DFT (PBEsol) gives Cd8Te3Se5 in Cm, monoclinic a mixing energy relative to CdTe and CdSe in the P63mc structure of 9.360 meV atom⁻¹. DFT (r2SCAN) gives Cd8TeSe7 in P3m1, trigonal (remark: doubtful: it includes the strain energy of another functional's geometry) a mixing energy relative to CdTe and CdSe in the P63mc structure of 6.022 meV atom⁻¹.